Simulation summary

compound  space group  theory  result
MgCdZn2Te4  I-4  r2SCAN  modulus of rigidity 18 GPa; tensile modulus 48 GPa
CoO2  I4/m  r2SCAN  theoretical density 4.86 g/cm³; E_compound − E_competing phases 30 meV atom⁻¹; energy of cohesion 4.52 eV/atom